Calculated properties

When a GaSb/In<sub>0.5625</sub>Al<sub>0.4375</sub>As<sub>0.6875</sub>Sb<sub>0.3125</sub> heterostructure, pseudomorphic on GaSb(001) is calculated with HSE06 with spin–orbit coupling, the ΔE<sub>c</sub> (second layer relative to the first layer) is -0.250 eV, the ΔE<sub>v</sub> (first layer relative to the second layer) is 0.507 eV, the calculated band gap of the first layer is 0.589 eV and the calculated band gap of the second layer is 0.846 eV.
When a Si<sub>1−x</sub>Ge<sub>x</sub> (x = 0.6875)/Si<sub>1−x</sub>Ge<sub>x</sub> (x = 0.5) heterostructure, pseudomorphic on Si<sub>0.5</sub>Ge<sub>0.5</sub>(001) is calculated with HSE06 with spin–orbit coupling, the ΔE<sub>c</sub> (second layer relative to the first layer) is -0.121 eV, the ΔE<sub>v</sub> (first layer relative to the second layer) is 0.197 eV, the calculated band gap of the first layer is 0.892 eV and the calculated band gap of the second layer is 0.968 eV.
When LaAlO3/SrTiO3 on LSAT(001) is calculated with a dielectric-dependent hybrid with spin–orbit coupling (remark: this method failed a lab check: barrier for electrons), the ΔE<sub>c</sub> (second layer relative to the first layer) is -1.738 eV.
We ran HSE06 with spin–orbit coupling on an In<sub>x</sub>Ga<sub>1−x</sub>P (x = 0.9375)/In<sub>x</sub>Ga<sub>1−x</sub>As (x = 0.5625) heterostructure, pseudomorphic on InP(001) and found that its ΔE<sub>c</sub> (second layer relative to the first layer) is -0.331 eV, its ΔE<sub>v</sub> (first layer relative to the second layer) is -0.433 eV, its calculated band gap of the first layer is 1.365 eV and its calculated band gap of the second layer is 0.601 eV.
When β-In0.5Ga1.5O3/β-Al0.25In0.25Ga1.5O3 on β-In0.5Ga1.5O3(001) is calculated with a dielectric-dependent hybrid with spin–orbit coupling, the ΔE<sub>c</sub> (second layer relative to the first layer) is 0.201 eV, the calculated band gap of the first layer is 4.404 eV and the calculated band gap of the second layer is 4.612 eV.
When an Al<sub>x</sub>Ga<sub>1−x</sub>As (x = 0.875)/AlAs<sub>1−x</sub>Sb<sub>x</sub> (x = 0.0625) heterostructure, pseudomorphic on GaAs(001) is calculated with HSE06 with spin–orbit coupling, the ΔE<sub>c</sub> (second layer relative to the first layer) is -0.090 eV, the ΔE<sub>v</sub> (first layer relative to the second layer) is -0.097 eV, the calculated band gap of the first layer is 1.965 eV and the calculated band gap of the second layer is 1.778 eV.
We ran HSE06 with spin–orbit coupling on an AlAs<sub>1−x</sub>P<sub>x</sub> (x = 0.625)/In<sub>0.125</sub>Ga<sub>0.875</sub>As<sub>0.5625</sub>P<sub>0.4375</sub> heterostructure, pseudomorphic on GaP(001) and found that its ΔE<sub>c</sub> (second layer relative to the first layer) is 0.528 eV, its ΔE<sub>v</sub> (first layer relative to the second layer) is -0.767 eV, its calculated band gap of the first layer is 1.904 eV and its calculated band gap of the second layer is 1.666 eV.
We ran HSE06 with spin–orbit coupling on an Al<sub>x</sub>Ga<sub>1−x</sub>Sb (x = 0.9375)/InAs heterostructure, pseudomorphic on Al<sub>0.9375</sub>Ga<sub>0.0625</sub>Sb(001) and found that its ΔE<sub>c</sub> (second layer relative to the first layer) is -1.457 eV, its ΔE<sub>v</sub> (first layer relative to the second layer) is 0.136 eV, its calculated band gap of the first layer is 1.503 eV and its calculated band gap of the second layer is 0.182 eV.
When an Al<sub>x</sub>Ga<sub>1−x</sub>N (x = 0.6875)/Al<sub>x</sub>Ga<sub>1−x</sub>N (x = 0.5625) heterostructure, pseudomorphic on GaN(0001) is calculated with HSE06 with spin–orbit coupling, the ΔE<sub>c</sub> (second layer relative to the first layer) is -0.171 eV, the calculated band gap of the first layer is 4.447 eV and the calculated band gap of the second layer is 4.217 eV.
When an InP/AlP<sub>1−x</sub>Sb<sub>x</sub> (x = 0.6875) heterostructure, pseudomorphic on InP(001) is calculated with HSE06 with spin–orbit coupling, the ΔE<sub>c</sub> (second layer relative to the first layer) is 0.571 eV, the ΔE<sub>v</sub> (first layer relative to the second layer) is -0.606 eV, the calculated band gap of the first layer is 1.384 eV and the calculated band gap of the second layer is 1.349 eV.
When an In<sub>0.4375</sub>Al<sub>0.375</sub>Ga<sub>0.1875</sub>As<sub>0.875</sub>Sb<sub>0.125</sub>/GaSb heterostructure, pseudomorphic on GaSb(110) is calculated with HSE06 with spin–orbit coupling, the ΔE<sub>c</sub> (second layer relative to the first layer) is 0.667 eV, the ΔE<sub>v</sub> (first layer relative to the second layer) is -0.534 eV, the calculated band gap of the first layer is 0.461 eV and the calculated band gap of the second layer is 0.593 eV.
We ran HSE06 with spin–orbit coupling on an In<sub>0.25</sub>Ga<sub>0.75</sub>As<sub>0.25</sub>P<sub>0.75</sub>/GaAs heterostructure, pseudomorphic on GaAs(001) and found that its ΔE<sub>c</sub> (second layer relative to the first layer) is -0.183 eV, its ΔE<sub>v</sub> (first layer relative to the second layer) is -0.269 eV, its calculated band gap of the first layer is 1.757 eV and its calculated band gap of the second layer is 1.304 eV.
When a Si<sub>1−x</sub>Ge<sub>x</sub> (x = 0.9375)/Zn<sub>x</sub>Cd<sub>1−x</sub>S (x = 0.375) heterostructure, pseudomorphic on Ge(110) is calculated with HSE06 with spin–orbit coupling (remark: this method failed a lab check: barrier for electrons), the ΔE<sub>c</sub> (second layer relative to the first layer) is -0.254 eV.
We ran a dielectric-dependent hybrid with spin–orbit coupling on a KNbO<sub>3</sub>/LaScO<sub>3</sub> heterostructure, pseudomorphic on NdScO<sub>3</sub>(001) (remark: this method failed a lab check: barrier for electrons) and found that its ΔE<sub>c</sub> (second layer relative to the first layer) is 3.156 eV.
When an Al<sub>0.125</sub>Ga<sub>0.875</sub>As<sub>0.5625</sub>P<sub>0.4375</sub>/ZnS<sub>0.375</sub>Se<sub>0.25</sub>Te<sub>0.375</sub> heterostructure, pseudomorphic on Ge(110) is calculated with HSE06 with spin–orbit coupling (remark: this method failed a lab check: barrier for electrons), the ΔE<sub>c</sub> (second layer relative to the first layer) is 0.095 eV.
We ran HSE06 with spin–orbit coupling on an Al<sub>x</sub>Ga<sub>1−x</sub>As (x = 0.4375)/Al<sub>x</sub>Ga<sub>1−x</sub>As (x = 0.25) heterostructure, pseudomorphic on GaAs(001) and found that its ΔE<sub>c</sub> (second layer relative to the first layer) is -0.185 eV, its ΔE<sub>v</sub> (first layer relative to the second layer) is -0.108 eV, its calculated band gap of the first layer is 1.916 eV and its calculated band gap of the second layer is 1.623 eV.